Calculated properties

PBEsol run on ScTaO4 [Cmc2_1, orthorhombic], under an applied pressure of 3 GPa finished: maximum first-shell bond length around oxygen = 2.181 Å, volumetric change = -2.866 %